Q: What does GGA-PBE give for orthorhombic WSiGe (010) (space group Pmmn) (d_slab = 4.0 Å)?
A: The mean NN distance is 2.584 Å, the slab thickness between the outermost nuclei is 2.768 Å and the separation of the closest pair of atoms is 2.425 Å.